According to DFT (r2SCAN), KNaAs3 [Fddd] has a volume of 27.9 Å³/atom.